| formula | method | remark | log10 rate constant (cm3 molecule-1 s-1, 100 °C, high-P limit) | log10 rate constant (cm3 molecule-1 s-1, 200 °C, high-P limit) | log10 rate constant (cm3 molecule-1 s-1, 300 °C, high-P limit) | log10 rate constant (cm3 molecule-1 s-1, 400 °C, high-P limit) |
|---|---|---|---|---|---|---|
| gas-phase ligand exchange W((CH3)3CN)2(N(CH3)2)2 + SiH2Cl2 → W((CH3)3CN)2(N(CH3)2)Cl + SiH2ClN(CH3)2 | transition-state theory with Eckart tunneling on ωB97M-V//ωB97X-D3(BJ) | not checked against measurements; overstated, as the saddle lies below the reactants | -18.5 | -18.3 | -18.1 | -17.9 |
| formation of SiH2ISiHClI from SiH2I2 and SiHCl via gas-phase insertion | transition-state theory with Eckart tunneling on r2SCAN-D4//ωB97X-D3(BJ) | the same calculation in ωB97M-V missed its lab check on rates; overstated, as the saddle lies below the reactants; may be far slower at low pressure | -9.8 | -10.6 | -11.2 | -11.6 |
| gas-phase conversion of SnCl3F to SnCl2F2 via protonolysis by HF with release of HCl | transition-state theory with Eckart tunneling on r2SCAN-D4//ωB97X-D3(BJ) | the same calculation in ωB97M-V missed its lab check on rates | -18.2 | -17.1 | -16.4 | -15.9 |
| gas-phase protolysis Ru(C2H5)Cp(CO)2 + CH3SH → Ru(C2H5)(CH3S)(CO)2 + CpH | transition-state theory with Eckart tunneling on r2SCAN-D4//ωB97X-D3(BJ) | the same calculation in ωB97M-V missed its lab check on rates; part of the path wasn't followed, so the barrier may be higher | -27.2 | -24.7 | -23.0 | -21.7 |